[DFT-r2SCAN] amorphous InGaZnO4 of low density (5.53 g/cm³), O atom (of a hydroxyl; neighbours Ga at 1.95 Å (which has 4 O), Zn at 2.19 Å (4 O), In at 2.39 Å (6 O); H at 0.972 Å; 0.97 Å from the defect) at interstitial H (charge -1; as a hydroxyl; nearest metals In at 2.5 Å, Ga at 2.5 Å, Ga at 2.6 Å, Zn at 2.6 Å and In at 3.1 Å) (remark: such values missed their lab check; a learned potential made the glass; metals trap two of the electrons, and in HSE06 such forms are almost never as stable as charge +1; includes a lasting rearrangement of the glass): ¹⁷O quadrupole coupling C_Q (eQV_zz/h) = -5.98 MHz, asymmetry parameter η of the electric field gradient tensor = 0.35